* a-Al2O3 (7.2 OH/nm²), reaction [C4H10Si]H* + MoCl5 → [C4H10Si]MoCl4* + HCl at a full inhibitor layer of butylsilane (bound by SiH3(nBu) + H* → SiC4H11* + H2; 2.7 per nm²), less one molecule per cell,, A = 1.11 nm² per cell: r²SCAN+rVV10 (remark: one patch of a glass that a learned potential made; the slab has a lower form) length of the reacting H–Cl bond in the transition-state structure 1.37 Å, length of the reacting Mo–Si bond in the transition-state structure 2.65 Å, length of the reacting Si–H bond in the transition-state structure 2.02 Å, length of the reacting Mo–Cl bond in the transition-state structure 3.14 Å
* dried a-SiO2 with strained, exposed Si sites and 1.4 free OH/nm², reaction [C6H5N]H* + HfCl4 → [C6H5N]HfCl3* + HCl at a full inhibitor layer of aniline (bound by aniline → C6H6N* + H*; 1.4 per nm²), less one molecule per cell,, A = 1.45 nm² per cell: r²SCAN+rVV10 (remark: an unconfirmed saddle; one patch of a glass that a learned potential made; the slab has a lower form) length of the reacting H–Cl bond in the transition-state structure 1.81 Å, length of the reacting Hf–N bond in the transition-state structure 2.28 Å, length of the reacting N–H bond in the transition-state structure 1.12 Å, length of the reacting Hf–Cl bond in the transition-state structure 3.67 Å